## titanium replacing one silicon atom 4.5 Å beneath the tetragonal MoSi2(110) surface terminated by molybdenum and silicon
rev-vdW-DF2 results
remark: this method missed its lab check on pure metals
E_f(Ti_Si) with respect to solid Ti and Si: 0.81 eV